Be₄B (100) surface in P4/nmm, #129, 5.0-Å-thick slab by PET-OMAD-S (machine-learned potential) => E_surf 2.11 J m-2
Ag₂Te₃ in Immm, #71 by PBEsol => cell volume per atom 27.6 Å³ per atom
Ru₄Rh₃Co₅ in P3m1, #156, Pt_Rh center (site 1 of 3), 8.33% Pt-doped by BEEF-vdW => electronic DOS in a window of about ±0.4 eV centered on the Fermi energy 1.219 states/eV per atom, degree of spin polarisation around E_F -6.67 %, net spin magnetic moment per cell 32.41 Bohr magnetons, maximum spin magnetic moment on a single atom 1.793 Bohr magnetons
ZrV₃C₄ in R3̄m, #166 by HSE06 => electronic DOS in a window of about ±0.4 eV centered on the Fermi energy 0.351 states/eV per atom
Ga₂B₅N₆As in Cm, #8, Cd_Ga center (3-fold site), substitution level 1/6 by LDA => calculated largest eigenvalue gap in the neighborhood of the Fermi level 0.315 eV
CsAuC₂ in P4/mmm, #123 by LDA => calculated minimum direct band gap 1.881 eV
Cs₂PtSSe in Imm2, #44, Rb_Cs center, 25% Rb-doped by HISS+SOC => calculated largest eigenvalue gap in the neighborhood of the Fermi level 2.661 eV, calculated energy gap between occupied and unoccupied states 2.661 eV
K2NaIrH6 in Fm-3m, (110) surface, 11.3 Å film by LDA => calculated band-gap energy 1.96 eV
Na₄OI₂ (100) surface in I4/mmm, #139, 9.3-Å-thick slab by MS-PBEl => electron affinity 1.74 eV
ZnIn₂SnO₆ in R3, #146, Ge_Sn center, substitution level 1/7 by PET-OMat-S+D3(BJ) (machine-learned potential) => energy of substitution 0.16 eV
Zr₅Te₆ in P3̄m1, #164, Y_Zr center (site 1 of 4), substitution level 1/15 by r2SCAN => electronic DOS in a window of about ±0.4 eV centered on the Fermi energy 0.605 states/eV per atom
Hf₃VS₄Se₄ in Pm, #6, isolated sheet, 2 ML by r2SCAN+D3(BJ) => degree of spin polarisation around E_F 79.45 %, maximum spin magnetic moment on a single atom 1.246 Bohr magnetons